Computed values

Task: estimate the r2SCAN+rVV10 with HSE06 band edges result for cubic Pt (111) on top of orthorhombic MgB₇ (011) (remark: this method failed a lab check: a barrier's change between two metals on one substrate).
Answer: n-type SBH 1.32 eV and p-type SBH 0.830 eV

Q: What does r2SCAN+rVV10 give for tetragonal Y₂BiO₂ (103) on cubic MgO (100) (remark: this method failed a lab check: work of separation)?
A: The W_sep is 0.775 J/m^2.

Q: What does r2SCAN+rVV10 give for P-3m1 HfS2(0001) on I-42d AgAlTe2(101)?
A: The W_sep is 0.180 J/m^2, the shortest nearest-neighbour distance across the interface is 3.52 Å and the interfacial dipole is 0.115 eV.

Q: What does r2SCAN+rVV10 with HSE06 band edges give for an orthorhombic FeAs₂ (101)/orthorhombic BaTiO₃ (100) heterostructure?
A: The valence band discontinuity ΔEv (positive if higher in FeAs₂) is 2.48 eV and the conduction band discontinuity ΔEc (positive if higher in FeAs₂) is 0.289 eV.

Q: What does r2SCAN+rVV10 with HSE06 band edges give for an orthorhombic SnWO₄ (110)/orthorhombic Ca₂Sn (101) heterostructure?
A: The valence band discontinuity ΔEv (positive if higher in SnWO₄) is -1.97 eV and the conduction band discontinuity ΔEc (positive if higher in SnWO₄) is -0.568 eV.

Q: What does DFT (r2SCAN) give for C₂Hf₃Sb (space group P6₃/mmc)?
A: The formation energy per atom is -0.93 eV atom⁻¹.

Task: estimate the r2SCAN+rVV10 result for tetragonal NbBO₄ (110) on cubic PbTe (111).
Answer: W_sep 0.304 J/m^2, shortest nearest-neighbour distance across the interface 2.73 Å and interfacial dipole 1.12 eV

Q: What does r2SCAN+rVV10 give for P6/mmm SrPd5(0001) on I4/mmm Y2BiO2(001)?
A: The W_sep is 3.34 J/m^2, the shortest nearest-neighbour distance across the interface is 2.67 Å and the ΔΦ (SrPd₅ relative to Y₂BiO₂) is 1.03 eV.

Q: What does DFT (r2SCAN) give for B₃Mn₅ (space group I4/mcm)?
A: The volumetric mass density is 6.97 g cm⁻³, the decomposition energy ΔEd (compound minus competing phases) is 43 meV atom⁻¹, the atomisation energy per atom is 4.64 eV atom⁻¹ and the density of states at the Fermi level is 0.40 per eV per atom.

Task: estimate the r2SCAN+rVV10 result for InSe (0001) (P6₃/mmc) on cubic Si (110), coincidence cell 3.
Answer: W_sep 0.592 J/m^2, shortest nearest-neighbour distance across the interface 2.30 Å and interfacial dipole 0.413 eV

Q: What does r2SCAN+rVV10 give for rhombohedral Tl₂O (0001) on rhombohedral RbHoS₂ (0001)?
A: The W_sep is 0.225 J/m^2, the shortest nearest-neighbour distance across the interface is 3.61 Å and the interfacial dipole is 2.12 eV.

Q: What does r2SCAN+rVV10 give for the 1L MoTe₂/Pb (110) interface?
A: The unrelaxed work of separation W_sep is 0.447 J/m^2, the interfacial spacing is 3.20 Å, the contact work function is 3.77 eV and the shift of the vacuum level caused by the 2D overlayer is 0.335 eV.

Task: estimate the HSE06 with r2SCAN's spin-orbit shift result for the arsenene/In2Se3-tet vdW heterojunction.
Answer: computed bandgap of In₂Se₃-tet 1.50 eV and computed bandgap of arsenene 2.12 eV

Task: estimate the r2SCAN+rVV10 result for orthorhombic BiCuS₂ (001) on tetragonal Cu₂ZnGeTe₄ (100).
Answer: W_sep 0.312 J/m^2, shortest nearest-neighbour distance across the interface 2.26 Å and interfacial dipole 0.235 eV

Q: What does DFT (r2SCAN) give for OsPt on amorphous ZrO2 (remark: a learned potential made the glass; this method failed a lab check: effective work function on HfO₂)?
A: The effective work function of the metal on the dielectric is 4.80 eV.

Task: estimate the r2SCAN+rVV10 result for cubic Ag (100) on monoclinic HfO₂ (111̄) (remark: this method failed a lab check: work of separation).
Answer: W_sep 0.791 J/m^2